Calculated properties

compound & space group & system & functional & formation energy per atom [eV/atom] \\
\hline
Mn2Hf3MoN3 & Cmme & - & r2SCAN meta-GGA & -1.2 \\
Co$_2$ZrSe$_3$ & C2/m, #12 & - & r²SCAN+rVV10 & -0.8 \\
Y$_2$Ti$_2$Si$_3$ & C2/c, #15 & - & r2SCAN meta-GGA & -0.8 \\
Zr$_3$Mo$_2$Co$_2$Si$_2$ & R$\bar{3}$m, #166 & - & r2SCAN meta-GGA & -0.3 \\
Li7MgMn6Se7Br7 & P3 & - & r²SCAN+U+rVV10 & -1.3 \\
ScTiIr$_2$ & Fm$\bar{3}$m, #225 & - & r2SCAN meta-GGA & -1.0 \\
Nb2MoO7 & C2/m & - & r²SCAN+rVV10 & -2.6 \\
Hf$_5$Te$_{12}$ & C2/m, #12 & without spin polarization & rev-vdW-DF2 & -0.7 \\